Calculated properties

compound & space group & functional & free f ion's effective moment at 300 K [μB] \\
\hline
AsEuMn$_2$N & Cmcm & the free ion's multiplets & 7.9 \\
La3SmNi4 & P3m1 & the free ion's multiplets & 1.6 \\